formula	functional	calculated least direct gap [eV]	density [g/cm³]	energy above competing phases [meV/atom]
hexagonal perovskite Ba₃MgSb₂O₉	HSE06	4.93	6.38	-43